First-principles data

r2SCAN gives CaLa3Y3 (P-1) a single-crystal elastic constant C45 of -0.3 GPa, a single-crystal elastic constant C46 of 0.2 GPa and a single-crystal elastic constant C56 of -0.1 GPa.

r2SCAN+U gives rhombohedral TiV2MoO6 (#146) a single-crystal elastic constant C15 of 34.1 GPa.

r2SCAN gives T2-phase sodium niobate a single-crystal elastic constant C11 of 237 GPa, a single-crystal elastic constant C12 of 77.1 GPa, a single-crystal elastic constant C13 of 70.9 GPa, a single-crystal elastic constant C33 of 463 GPa, a single-crystal elastic constant C44 of 89.5 GPa and a single-crystal elastic constant C66 of 177 GPa.

r2SCAN+U gives monoclinic LuMoO4 (#15) a single-crystal elastic constant C44 of 65.7 GPa, a single-crystal elastic constant C55 of 98.8 GPa, a single-crystal elastic constant C66 of 71.6 GPa, a single-crystal elastic constant C15 of -2.1 GPa, a single-crystal elastic constant C25 of -8.1 GPa and a single-crystal elastic constant C35 of -17.0 GPa.

r2SCAN gives CaCu4Ag (F-43m) a single-crystal elastic constant C11 of 144 GPa, a single-crystal elastic constant C12 of 77.5 GPa and a single-crystal elastic constant C44 of 36.6 GPa.

r2SCAN predicts that tetragonal Cu9ZnGa2 (#123) has a single-crystal elastic constant C11 of 176 GPa, a single-crystal elastic constant C12 of 131 GPa, a single-crystal elastic constant C13 of 139 GPa, a single-crystal elastic constant C33 of 171 GPa, a single-crystal elastic constant C44 of 88.3 GPa and a single-crystal elastic constant C66 of 77.5 GPa.

r2SCAN gives rhombohedral NH4MnAs3S6 (#146) a single-crystal elastic constant C15 of -2.3 GPa.

r2SCAN+rVV10 predicts that monoclinic TaWTe4 (#8) has a single-crystal elastic constant C46 of -17.4 GPa.

r2SCAN predicts that SrSc4Au5 (P4/mmm) has a single-crystal elastic constant C11 of 130 GPa, a single-crystal elastic constant C12 of 77.2 GPa, a single-crystal elastic constant C13 of 75.1 GPa, a single-crystal elastic constant C33 of 149 GPa, a single-crystal elastic constant C44 of 37.7 GPa and a single-crystal elastic constant C66 of 45.5 GPa.

r2SCAN+rVV10 predicts that triclinic C12H10Br2N2Zn (#2) has a single-crystal elastic constant C45 of -1.0 GPa, a single-crystal elastic constant C46 of -1.8 GPa and a single-crystal elastic constant C56 of 1.1 GPa.

r2SCAN predicts that tetragonal europium dicarbide (#139) has a single-crystal elastic constant C11 of 112 GPa, a single-crystal elastic constant C12 of 37.9 GPa, a single-crystal elastic constant C13 of -3.8 GPa, a single-crystal elastic constant C33 of 248 GPa, a single-crystal elastic constant C44 of 7.9 GPa and a single-crystal elastic constant C66 of 56.6 GPa.

r2SCAN gives tetragonal Pd9PtAu2 (#123) a single-crystal elastic constant C11 of 226 GPa, a single-crystal elastic constant C12 of 161 GPa, a single-crystal elastic constant C13 of 165 GPa, a single-crystal elastic constant C33 of 222 GPa, a single-crystal elastic constant C44 of 69.6 GPa and a single-crystal elastic constant C66 of 71.1 GPa.

r2SCAN gives orthorhombic Ti3V2Mn3 (#71) a single-crystal elastic constant C44 of 89.3 GPa, a single-crystal elastic constant C55 of 57.7 GPa and a single-crystal elastic constant C66 of 48.8 GPa.

r2SCAN predicts that hexagonal ScZnGa (#186) has a single-crystal elastic constant C11 of 196 GPa, a single-crystal elastic constant C12 of 59.3 GPa, a single-crystal elastic constant C13 of 39.7 GPa, a single-crystal elastic constant C33 of 158 GPa and a single-crystal elastic constant C44 of 82.6 GPa.

r2SCAN predicts that scheelite-type calcium molybdate (#88) has a single-crystal elastic constant C16 of -14.9 GPa.

r2SCAN predicts that Sc6Si2PSe3 (C2/m) has a single-crystal elastic constant C44 of 76.4 GPa, a single-crystal elastic constant C55 of 52.1 GPa, a single-crystal elastic constant C66 of 47.5 GPa, a single-crystal elastic constant C15 of 12.4 GPa, a single-crystal elastic constant C25 of -6.3 GPa and a single-crystal elastic constant C35 of -7.1 GPa.